First-principles data

Formula  Case  Functional  Remark  Result
gaseous Nb(SH)2⁻  quintet, anion of: bis(sulfanyl)niobium  PBE0-D3(BJ)//ωB97X-D3(BJ)  the singlet is spin-contaminated, so the true gap may differ much; a ground state's spin is unsure  electronic energy of the singlet relative to the quintet 0.62 eV
the gas-phase dissociative electron attachment e⁻ + CF3CHFCF3 → CF3CHF + CF3⁻  parent molecule: 1,1,1,2,3,3,3-heptafluoropropane  ωB97M-V//ωB97X-D3(BJ)  not checked against measurements  thermochemical threshold energy at 0 K 2.17 eV
surface reaction CH3CCH2_ads → CH3CCH_ads + H_ads on CoSi(100), Co/Si termination  -  optB88-vdW//rev-vdW-DF2  the same calculation in rev-vdW-DF2 missed its lab check  activation barrier from the adsorbed reactant 1.23 eV
bare Cu(111)  N atom (bonded to 3 C; one of 2 alike) of intact adsorbed 1,3-dimethylimidazol-2-ylidene, coverage 1.14 per nm²  r2SCAN on r2SCAN+rVV10 geometries  the hole is probably overscreened in this small cell  Bader charge of N (with the core hole, counting its charge) -1.22 e; adsorbate's gain of Bader electrons with the core hole (which overstates the charge transfer) 0.70
Yb-doped polar orthorhombic ZrO2 (Pca2₁) with Yb on 18.8% of cation sites and charge-compensating vacancies on 4.69% of O sites  cell and ions relaxed to zero stress, single Zr26Yb6O61 SQS cell, single-domain state, 1 along the long axis, 3 along P measured from the fluorite phase  DFT-LDA  not checked against measurements; the polar phase is strongly distorted; functionals disagree widely  piezoelectric constant d33 -0.9 pm/V; piezoelectric constant d33,f of a clamped film (along c) -0.59 pm/V
gas-phase reaction W(CO)5(PEt3) → W(CO)5 + PEt3  -  ωB97M(2)//PBE0-D3(BJ)  this method missed its lab check  bond dissociation enthalpy at 298 K 243.5 kJ/mol
a-InGaZnO (In:Ga:Zn = 2:1:2)  Zn atom (neighbours O at 1.89, 1.91, 1.94 and 2.01 Å; nearest metal Ga at 2.86 Å; 3.48 Å from the defect) at an O vacancy (charge +2; the missing O was bonded to 1 In and 3 Zn; nearest metals Zn at 1.8 Å, Zn at 2.7 Å, In at 3.1 Å, Zn at 3.5 Å and Ga at 3.6 Å)  r2SCAN ΔSCF  not checked against measurements; a learned potential made the glass; includes a lasting rearrangement of the glass; without the cell's charged background, about 0.2 eV higher per unit of positive charge  core-level Zn 2p binding-energy shift (relative to its element's mean in the defect-free film) -0.94 eV
elementary step CCCH2CH(O)O* + O* → CCCHCH(O)O* + OH* on W(110)  -  RPBE//rev-vdW-DF2  -  activation barrier from the separately adsorbed reactants 2.33 eV
a-InGaZnO (In:Ga:Zn = 2:2:1)  Zn atom (with a share of the trapped electrons; neighbours O at 2.03, 2.10 and 2.18 Å; nearest metal Ga at 2.50 Å; 4.5 Å from the defect) at interstitial H (charge -1; as a hydroxyl; nearest metals Zn at 2.5 Å, In at 2.7 Å, In at 2.8 Å, Ga at 2.9 Å and Zn at 2.9 Å)  r²SCAN  a learned potential made the glass; it may ionize in a larger cell; metals trap two of the electrons, and in HSE06 such forms are almost never as stable as charge +1; includes a lasting rearrangement of the glass  gain of s electrons in the atom's sphere (relative to the same atom without the defect) 0.05
O vacancy near the interface of SiO2 on 4H-SiC, polar (0001)/(000-1) faces  2.5 Å inside the a-SiO2 layer, measured from interface 2 with the C-face (000-1) of 4H-SiC, site bonded to 2 Si atoms  HSE  one site in one model; this method missed its lab check  isotropic Si-29 hyperfine coupling of the atom with the most spin (charge state -1) -665.1 MHz
reaction H2* + Cl* → HCl* + H* on Si-terminated C54-TiSi2(111)  -  harmonic transition-state theory on optB88-vdW//rev-vdW-DF2  the same calculation in rev-vdW-DF2 missed its lab check on barriers; DFT didn't follow the whole path  log10 of the forward rate constant in s⁻¹ (200 °C, per site at unit coverages) 0.0; log10 of the forward rate constant in s⁻¹ (300 °C, per site at unit coverages) 1.6; log10 of the forward rate constant in s⁻¹ (400 °C, per site at unit coverages) 2.8; log10 of the backward rate constant in s⁻¹ (300 °C, per site at unit coverages) 9.3
HfO2(-111) (monoclinic, hydroxylated, 2.3 terminal OH nm⁻² + 2.3 bridging OH nm⁻²)  surface Hf atom (bonded to 7 O; 1.8 Å below the adsorbate-free surface's top heavy atom) beside reacted CF3COOH (split into C2F3O2 (on Hf) and H (on O)), θ = 0.76 nm⁻²  HSE06 ΔSCF on r2SCAN+rVV10 geometries  its lab check passed, but had no case like this; its calibration, in a metal, may not carry over; other products may be lower; less sure for a transition metal in a compound  core-level Hf 4f7/2 binding energy (from the vacuum level of the adsorbate-free surface, calibrated to one measured line) 21.50 eV
bare Ru(0001) versus amorphous SiO2 with 4.1 F per nm²  initial uptake of tricarbonyl(trimethylenemethane)ruthenium after the inhibitor (dimethylamino)trimethylsilane (100 Pa; a layer with a one-molecule gap in each cell wherever it stays), 10 Pa precursor partial pressure  transition-state theory on rev-vdW-DF2//r2SCAN+rVV10 (no better than guessing on published processes)  this method missed its lab check on sticking probabilities; first steps on ideal surfaces, not a film's selectivity; one patch of a glass that a learned potential made; the slab has a lower form; this approach missed its lab check on selectivity; uptake on Ru(0001) may be too high; uptake on fluorinated SiO2 is rough  log10 of the uptake rate on Ru(0001) over that on fluorinated SiO2 (150 °C) 22.4; log10 of the uptake rate on Ru(0001) over that on fluorinated SiO2 (250 °C) 18.8; log10 of the uptake rate on Ru(0001) over that on fluorinated SiO2 (350 °C) 16.3
the gas-phase ion-pair formation e⁻ + nBu → 1-C4H8⁺ + H⁻ + e⁻  parent molecule: butyl radical  PBE0-D3(BJ)//ωB97X-D3(BJ)  not checked against measurements  thermochemical threshold energy at 0 K 10.12 eV
oxygen vacancy in amorphous indium–zinc oxide (In:Zn atomic ratio 2:1)  sample #3, 168 atoms  HISS  a learned potential made the glass; not checked against measurements; the highest saddle's energy is only estimated; corrected for the glass's own relaxation; a lower path may be missing  long-range migration barrier from the deepest site (charge +2) 1.32 eV
reaction Mo(N(CH3)2)3(NH3)* → Mo(N(CH3)2)3* + NH3* on Mo/N-terminated β-Mo2N(001)  -  rev-vdW-DF2  this method puts whole depositions too far uphill; the program warned about an electronic state  reaction energy (each species adsorbed separately) -1.09 eV